Simulation summary

1. Si2Cl6 on hydroxyl-covered monoclinic HfO2 (-111) with μ1-OH, bridging OH and H2O densities of 2.3, 2.3 and 2.3 nm⁻², respectively, coverage 0.76 per nm², reacted: split into Si2Cl4 (on O) and 2 × Cl (on Hf), 2 Si-Cl bonds opened: r2SCAN+rVV10 (remark: not checked against measurements; other products may be lower) reactive adsorption energy from the gas (negative if exothermic) -2.70 eV
2. O3 on the α-cristobalite SiO2(101) facet with 4.9 Si–H bonds per nm², coverage 0.61 per nm², reacted: split into OH (with H from the surface, on Si) and O2H (with H from the surface, on Si), 1 O-O bond opened: r2SCAN+rVV10 (remark: not checked against measurements; other products may be lower) reactive adsorption energy from the gas (negative if exothermic) -7.85 eV